Computed values

## GaAl2In3Se4Te2, freestanding sheet, uniaxial Δa/a0 = +3%, with a the shortest lattice vector
PBE0@PBE results
electron affinity χ: 3.55 eV